DFT results

crystal & symmetry & method & result \\
\hline
O₃W & No. 14 & DFT (r2SCAN) & net magnetization 0.00 μB per atom \\
NRh₂Zr₄ & No. 227 & DFT (r2SCAN) & elongation ratio of the Wulff shape 1; flatness of the equilibrium crystal shape 1; average surface energy of the equilibrium crystal shape 2.08 J/m2; formation energy ΔE_f for a 5 nm crystallite -0.839 eV atom⁻¹; Wulff crystal sphericity 0.99 \\